Q: What does PET-OMat-S (machine-learned potential) give for Co1 Fe4 Ni2 Pd1 (#139)?
A: The lowest ω_opt(Γ) (< 0 if imaginary) is 120.4 cm⁻¹.

Task: estimate the MACE-MPA-0 (machine-learned potential) result for La2CoN3 (Immm).
Answer: lowest ω_opt(Γ) (< 0 if imaginary) 92.70 cm⁻¹

Q: What does SevenNet-l3i5+D3(BJ) (machine-learned potential) give for Cs2 Pd1 Te2 (#71)?
A: The lowest ω_opt(Γ) (< 0 if imaginary) is 36.05 cm⁻¹.

Task: estimate the SevenNet-0 (machine-learned potential) result for Pb1 S3 Sn1 Zn1 (#107).
Answer: lowest ω_opt(Γ) (< 0 if imaginary) -138.3 cm⁻¹

Task: estimate the SevenNet-l3i5 (machine-learned potential) result for Co2Ag3 (R-3m).
Answer: lowest ω_opt(Γ) (< 0 if imaginary) 44.49 cm⁻¹

Task: estimate the rVV10 result for PCl5 (phosphorus pentachloride) (#14).
Answer: lowest ω_opt(Γ) (< 0 if imaginary) 13.39 cm⁻¹

Q: What does WC give for Bi2 O6 Pb1 (#162)?
A: The lowest ω_opt(Γ) (< 0 if imaginary) is 69.58 cm⁻¹.

Task: estimate the rigid-ion Morse (force field) result for Mg6 O8 Ti1 (#225) (+2% uniaxial strain along [001], other dimensions held).
Answer: lowest ω_opt(Γ) (< 0 if imaginary) 145.0 cm⁻¹

Task: estimate the MACE-MPA-0 (machine-learned potential) result for Cr1 Ir2 Zn1 (#123).
Answer: lowest ω_opt(Γ) (< 0 if imaginary) 91.08 cm⁻¹

Q: What does GGA-PBEsol give for Cd5 Se4 Te2 Zn1 (#156)?
A: The lowest ω_opt(Γ) (< 0 if imaginary) is 17.03 cm⁻¹.

Q: What does MACE-MPA-0 (machine-learned potential) give for Co1 Cu4 Ni3 (#99)?
A: The lowest ω_opt(Γ) (< 0 if imaginary) is 128.9 cm⁻¹.

Q: What does GGA-PBEsol give for Ca4MgZn3Ge4 (Imm2)?
A: The lowest ω_opt(Γ) (< 0 if imaginary) is -60.68 cm⁻¹.